First-principles data

According to r²SCAN, Mg2Ir5AlB2 (P4/mbm) has an EFG asymmetry parameter η at the B site of 0.22.
At the r2SCAN + SOC level, rhombohedral Bi2MnGeS6 (R3) shows an orbital contribution to the Mn magnetic moment with spins oriented along [−0.31 1 0.03] of 0.002 μB and an orbital contribution to the Mn magnetic moment with spins oriented along [1 0.72 −0.12] of 0.002 μB.